formula & space group & case & expt. & functional & formation energy [eV per atom] \\
\hline
orthorhombic CoNiZr2 & Amm2 & - & - & r²SCAN & -0.34 \\
monoclinic FeHf2Si2 & C2/m & - & - & r²SCAN & -0.75 \\
L10 MnIr & P4/mmm & - & - & r²SCAN & -0.47 \\
LaNb8O14 & Pbam & - & - & r²SCAN & -2.78 \\
rhombohedral Sb2Sn3Te6 & R-3m & no spin & - & r2SCAN+rVV10 & -0.20 \\
triclinic Al7Cu16In8S16SbSe16 & P1 & no spin & - & r2SCANh & -0.72 \\
Ta7NbW4 & Immm & - & - & r2SCAN+rVV10 & -0.06 \\
orthorhombic B3MnTa & Cmcm & - & - & r²SCAN & -0.63 \\
orthorhombic Mg3SeTe2 & Cmc2_1 & - & - & r2SCAN+rVV10 & -1.16 \\
monoclinic AuB4C16N16Zn & C2/m & - & - & r2SCAN+rVV10 & 0.33 \\
trigonal CSc2 & P-3m1 & - & - & r2SCAN+rVV10 & -0.56 \\
orthorhombic AgSc2Te & Cmcm & - & - & r²SCAN & -0.73 \\
rock-salt NZr & Fm-3m & no spin & NZr (Fm-3m): formation enthalpy = -87 kcal/mol (298 K) & r²SCAN & -1.94 \\
monoclinic Pd5Te & C2/m & - & - & r²SCAN & -0.21 \\
tetragonal BiNd2O & P4/nmm & - & - & r²SCAN & -2.13 \\
orthorhombic perovskite LuNdO3 & - & - & - & HSE06 & -3.54 \\
pyrochlore O7Tb2Zr2 & - & - & - & r²SCAN & -3.80 \\
orthorhombic Al2Ca3Ge3 & Pnma & - & - & r²SCAN & -0.63 \\
trigonal OZr36 & P-3m1 & no spin & - & r²SCAN & -0.15 \\
triclinic AlBi7O48V8Zn16 & P1 & - & - & r²SCAN & -1.96 \\
Ruddlesden-Popper Fe2O7Sr3 & - & - & - & r²SCAN & -2.43 \\
α-P4S4 & - & - & P4S4 (phase not stated): formation enthalpy = -170.5 kJ/mol (298 K) & r2SCAN+rVV10 & -0.16 \\
tetragonal Bi4Pr5Te & I4/m & - & - & r²SCAN & -1.34 \\
tetragonal Bi4Ti & P4/mcc & - & - & r2SCAN+rVV10 & -0.05 \\
monoclinic BeP2 & C2/c & - & - & r2SCAN+rVV10 & -0.40 \\
Ruddlesden-Popper O4Sr2Zr & I4/mmm & - & - & r2SCAN+rVV10 & -3.44 \\
hexagonal NSb3Zr5 & P6_3/mcm & - & - & r²SCAN & -1.05 \\
HfV2O6 & Pbcn & - & - & HSEsol & -3.00 \\
MgCd2Se3 & Cc & - & - & r2SCAN+rVV10 & -0.97 \\
orthorhombic CuHo2Si3 & Fmmm & - & - & r²SCAN & -0.79 \\
orthorhombic Cu3IrY4 & Pmm2 & - & - & r²SCAN & -0.43 \\
monoclinic AgAl8H48Li7Rb16 & C2/m & - & - & r2SCANh & -0.34 \\